DFT results

A surface N atom (bonded to 2 H and Si, and to Al of the adsorbate; donating 2 H bonds to N; 0.1 Å below the adsorbate-free surface's top heavy atom) beside intact adsorbed AlCl3 on β-Si3N4(0001) surface with 6.0 NH2 and 6.0 NH groups per nm² (areal coverage of 0.67 per square nanometer) was studied in r2SCAN+rVV10, where its shortest bond length N-H equals 1.03 Å, its longest bond length N-H equals 1.04 Å, its bond length N-Si equals 1.80 Å, its bond length N-Al (to the adsorbate) equals 1.92 Å and its shortest hydrogen-bond length from H to its acceptor (donated to N) equals 1.83 Å.